Simulation summary

theta-Al2O3 in C2/m, no. 12, (100) surface, 11.6 Å thick film by MACE-MPA-0 (machine-learned potential) → surface energy γ 0.6 J/m²; vs measured: Al2O3 (phase not stated): mean surface energy 0.905 J/m² (polycrystal)
In2AlAs3 in I-4m2, no. 119, (100) surface, 10.5 Å thick film by PBE (remark: doubtful: it includes the strain energy of another functional's geometry) → surface energy γ 0.5 J/m²
PtNi3 in C2/c, (001) surface, 5.5 Å film by MEAM (force field) → surface energy γ 1.9 J/m²
NaCl-type MgTe, (110) surface, 16.7 Å thick film by PBEsol+D3(BJ) (remark: doubtful: it includes the strain energy of another functional's geometry) → surface energy γ 0.9 J/m²
Sc2GaAlN4 in P4/mmm, no. 123, (110) surface, 4.3 Å thick film by PBEsol → surface energy γ 1.1 J/m²
rock-salt ScN in Fm-3m, (001) surface, 15.8 Å film by PBE → surface energy γ 1.2 J/m²
CdZnTe2 in I-42d, no. 122, (110) surface, 11.1 Å thick film by PBEsol → surface energy γ 0.3 J/m²
VMo3 in Cmmm, no. 65, (010) surface, 8.8 Å thick film by PBEsol → surface energy γ 3.0 J/m²
B2 NiAl in Pm-3m, (110) surface, 22.3 Å film by PET-OMat-S (machine-learned potential) → surface energy γ 1.6 J/m²
PtNi2 in Immm, no. 71, (001) surface, 7.7 Å thick film by PBEsol → surface energy γ 2.4 J/m²
NaCu4Sb2 in R-3m, no. 166, (11-20) surface, 10.7 Å thick film by PET-MAD-S 1.6 (machine-learned potential) → surface energy γ 0.7 J/m²
ZrTiN2O in Cc, (010) surface, 8.1 Å film by PBE → surface energy γ 1.2 J/m²
InAlPSb in P3m1, no. 156, (11-20) surface, 4.3 Å thick film by PBE → surface energy γ 0.4 J/m²
PtNiGe2 in Pmn21, (100) surface, 3.6 Å film by rev-vdW-DF2 (remark: doubtful: it includes the strain energy of another functional's geometry) → surface energy γ 1.1 J/m²
C16 Zr2Fe, (101) surface, 10.4 Å thick film by PBEsol → surface energy γ 2.0 J/m²
hexagonal VB2, (11-20) surface, 9.0 Å thick film by LDA (remark: doubtful: it includes the strain energy of another functional's geometry) → surface energy γ 3.8 J/m²
α-cristobalite SiO2 in P4_32_12, no. 96, (100) surface, 10.2 Å thick film by LDA (remark: doubtful: it includes the strain energy of another functional's geometry) → surface energy γ 2.2 J/m²; vs measured: SiO2 (phase not stated): mean surface energy 0.2577 J/m² (powder, filler surface in air, sum of dispersion and polar components, gravimetric wetting measurement)
wurtzite AlP in P6_3mc, no. 186, (10-10) surface, 13.4 Å thick film by PBE+D3(BJ) (remark: doubtful: it includes the strain energy of another functional's geometry) → surface energy γ 1.0 J/m²
In2GaPAs2 in Cm, no. 8, (010) surface, 4.2 Å thick film by WC (remark: doubtful: it includes the strain energy of another functional's geometry) → surface energy γ 0.5 J/m²
PdNiSi2 in Pmn2_1, no. 31, (100) surface, 5.1 Å thick film by PET-OMat-S (machine-learned potential) → surface energy γ 1.3 J/m²
MoCrAl in I4mm, no. 107, (110) surface, 8.7 Å thick film by PBEsol (remark: doubtful) → surface energy γ 2.4 J/m²
CoPtNiAl3 in C2/m, no. 12, (110) surface, 9.7 Å thick film by MACE-MPA-0 (machine-learned potential) → surface energy γ 1.5 J/m²
GeSe2 in I-42d, no. 122, (110) surface, 10.7 Å thick film by LDA (remark: doubtful: it includes the strain energy of another functional's geometry) → surface energy γ 0.6 J/m²
CoNi2Si6 in P-3m1, no. 164, (10-10) surface, 13.2 Å thick film by PBE → surface energy γ 1.5 J/m²
HfTiO4 in P-42_1m, no. 113, (100) surface, 9.4 Å thick film by LDA (remark: doubtful: it includes the strain energy of another functional's geometry) → surface energy γ 1.3 J/m²
FePtNi in Imm2, no. 44, (100) surface, 5.4 Å thick film by PBE → surface energy γ 2.1 J/m²
InGaO3 II, (10-10) surface, 5.8 Å thick film by PBEsol → surface energy γ 0.9 J/m²
Rh2CoNi2Al5 in C2/m, no. 12, (100) surface, 17.6 Å thick film by PET-OMat-S (machine-learned potential) → surface energy γ 1.8 J/m²
Pt in Fm-3m, (110) surface, 4.2 Å film by EAM (force field) → surface energy γ 1.7 J/m²; vs measured: Pt (Fm-3m): mean surface energy 2.28 J/m² (solid at melting point)
MgZn2Se3 in Imm2, no. 44, (010) surface, 18.3 Å thick film by r²SCAN → surface energy γ 0.4 J/m²
ScIn2GaN4 in R-3m, no. 166, (11-20) surface, 4.8 Å thick film by SevenNet-l3i5+D3(BJ) (machine-learned potential) → surface energy γ 2.0 J/m²
TiPtSi in Pnma, (001) surface, 14.7 Å film by PBEsol → surface energy γ 2.6 J/m²